Calculated properties

OFR2 gives the (11-20) surface of Ru3Ir [P-6m2] (8.1 Å film) a DOS near EF (about ±0.2 eV) of 1.441 states/eV per atom.
r2SCAN+SOC gives monoclinic Pt5Ge(110) surface [C2/m] (13.4 Å film) a DOS near EF (about ±0.2 eV) of 0.766 states/eV per atom.
r2SCAN+rVV10 predicts that the (110) surface of Ba3Zn2Ge4 [C2/m] (8.2 Å film) has a DOS near EF (about ±0.2 eV) of 0.496 states/eV per atom.
DFT-PBEsol gives monoclinic GaCuPt4 [C2/m] a DOS near EF (about ±0.2 eV) of 0.492 states/eV per atom.
DFT-HSE06 predicts that monoclinic Nb2FeS6 [C2/m] (remark: doubtful: the cells may be in different spin or electronic states, so their differences needn't come from the stated change) has a DOS near EF (about ±0.2 eV) of 0.119 states/eV per atom and a spin polarization P close to the Fermi level of -30.75 %.
DFT (LDA) predicts that orthorhombic GaAg2Ca(100) surface [Pnma] (3.9 Å film) (remark: doubtful) has a DOS near EF (about ±0.2 eV) of 0.503 states/eV per atom.
r2SCAN+rVV10 gives orthorhombic V3C(010) surface [Pnma] (6.5 Å film) a DOS near EF (about ±0.2 eV) of 0.753 states/eV per atom.
DFT-PBEsol gives a (101) slab of Sc2Sb (about 7 Å thick, with Cu for the outermost Sc) a DOS near EF (about ±0.2 eV) of 0.384 states/eV per atom.
DFT-PBEsol gives rhombohedral AuBaO2(11-20) surface [R-3m] (6.3 Å film) a DOS near EF (about ±0.2 eV) of 1.632 states/eV per atom.
DFT-r2SCAN predicts that the (100) surface of IrCo7Ni2 [C2/m] (18.7 Å film) has a DOS near EF (about ±0.2 eV) of 1.015 states/eV per atom, a spin polarization P close to the Fermi level of -63.76 % and a maximum local spin moment of 2.038 Bohr magnetons.
DFT-PBEsol gives monoclinic RuZr5(100) surface [C2/m] (20.5 Å film) a DOS near EF (about ±0.2 eV) of 1.200 states/eV per atom.
r2SCAN+SOC predicts that hexagonal Ga2Au2Sb(0001) surface [P63/mmc] (6.4 Å film) has a DOS near EF (about ±0.2 eV) of 0.364 states/eV per atom.
HISS gives hexagonal Zn3Ni2PtZr3(10-10) surface [P-62m] (6.0 Å film) a DOS near EF (about ±0.2 eV) of 0.675 states/eV per atom.
DFT-HSE06 predicts that orthorhombic Au6La5Ca(100) surface [Immm] (7.9 Å film) has a DOS near EF (about ±0.2 eV) of 0.642 states/eV per atom.
HISS predicts that rhombohedral Au2Ti2C [R-3m] has a DOS near EF (about ±0.2 eV) of 0.291 states/eV per atom.
v2-sregTM predicts that trigonal MoWC(10-10) surface [P-3m1] (5.3 Å film) has a DOS near EF (about ±0.2 eV) of 0.860 states/eV per atom.